a (100)-oriented Cu2 Mn1 Ni1 surface (I4/mmm, No. 139) (3.5-Å-thick slab) was studied in MACE-MPA-0 (machine-learned potential), where its surface energy equals 1.62 J/m^2.

Within r2SCAN, the (010) surface plane of sanguite (KCuCl3) (P21/c, No. 14) (13.7-Å-thick slab) (remark: not the ground state; doubtful: it includes the strain energy of another functional's geometry) is found to have a surface energy of 0.23 J/m^2.

Within LDA, the (11-20) surface of PbTe (P63/mmc) (9.0 Å film) (remark: doubtful: it includes the strain energy of another functional's geometry) is found to have a surface energy of 0.45 J/m^2.

Within PBEsol, a (110)-oriented Ag1 As1 Ba1 Te3 surface (P21/m, No. 11) (11.6-Å-thick slab) is found to have a surface energy of 0.37 J/m^2.